monolayer PbI2 on a Sn(100) electrode by r2SCAN+rVV10 with HSE06 band edges (remark: this method failed a lab check: a barrier's change between two contacts, against spectra) → hole barrier 2.65 eV
Ti2NbO6 (P-31m) by r2SCAN → volume 10.6 Å³/atom
P-4m2 InGaAs2(112) [zincblende (110)] on R-3m Sr2NBr(10-14) by r2SCAN+rVV10 → work of separation 0.735 J/m², shortest distance across 2.24 Å, interface dipole 2.06 eV
Co(0001) deposited on PbWO4(101) by r2SCAN+rVV10 with HSE06 band edges → electron barrier 1.92 eV